HSE06 run on CsTlCu2Br4 (I222) finished: formation enthalpy = -1.01 eV atom⁻¹
LDA run on IrRhNi2Al4 (R-3m) finished: formation enthalpy = -0.85 eV atom⁻¹
OFR2 run on PtWSe4 (R-3m) (remark: doubtful: it includes the strain energy of another functional's geometry) finished: formation enthalpy = -0.32 eV atom⁻¹
r²SCAN run on Cu7AgIn (Imm2) finished: formation enthalpy = 0.05 eV atom⁻¹
HSE06 run on HgZn3S2Se2 (Pmm2) finished: formation enthalpy = -0.74 eV atom⁻¹
r²SCAN run on CoTi2Se4 (C2/m) (remark: doubtful) finished: formation enthalpy = -1.10 eV atom⁻¹
r²SCAN run on CoRhNi4Al8 (P2/m) finished: formation enthalpy = -0.71 eV atom⁻¹
SCAN+rVV10 run on NiCu (Pm-3m) finished: formation enthalpy = 0.13 eV atom⁻¹
SevenNet-l3i5 (machine-learned potential) run on Rh5NiAl6 (Cmmm) finished: formation enthalpy = -1.04 eV atom⁻¹
RPA@r2SCAN run on HfAuCu4 (F-43m) finished: formation enthalpy = -0.25 eV atom⁻¹
OFR2 run on Nb4Ge2BC (P312) (remark: doubtful: it includes the strain energy of another functional's geometry) finished: formation enthalpy = -0.61 eV atom⁻¹
PBEsol run on FrRbK2Cl4 (P2/m) finished: formation enthalpy = -1.95 eV atom⁻¹
PBEsol run on GaIn3N3As (P3m1) finished: formation enthalpy = 0.03 eV atom⁻¹
optB88-vdW run on NiAl (R-3m) (remark: doubtful: it includes the strain energy of another functional's geometry) finished: formation enthalpy = -0.40 eV atom⁻¹; vs measured: NiAl (cubic, Pm-3m): formation enthalpy = -118.4 kJ/mol (298 K)
r²SCAN run on half-Heusler ThRhSb finished: formation enthalpy = -1.19 eV atom⁻¹
MS0 run on Sn2ZrS6, free-standing 2D crystal finished: formation enthalpy = -0.80 eV atom⁻¹
PBEsol run on MgZn3S2Se2 (Fmm2) finished: formation enthalpy = -0.87 eV atom⁻¹
mBEEF run on VGaSe2 (R-3m) (remark: doubtful: it includes the strain energy of another functional's geometry) finished: formation enthalpy = -0.36 eV atom⁻¹
r²SCAN run on CoAlSn (Pnma) finished: formation enthalpy = -0.15 eV atom⁻¹
PET-OMAD-S (machine-learned potential) run on In2Al2SeS3 (C2/m) finished: formation enthalpy = -0.73 eV atom⁻¹
optB88-vdW run on Ca2In6SiGe (Amm2) (remark: doubtful: it includes the strain energy of another functional's geometry) finished: formation enthalpy = -0.11 eV atom⁻¹
r²SCAN run on Sc3Zn2Si4 (C2/m) finished: formation enthalpy = -0.54 eV atom⁻¹
BEEF-vdW run on Co4Ag (R-3m) (remark: doubtful: it includes the strain energy of another functional's geometry) finished: formation enthalpy = 0.25 eV atom⁻¹
SevenNet-0 (machine-learned potential) run on Sr2In2S5 (Ima2) finished: formation enthalpy = -1.24 eV atom⁻¹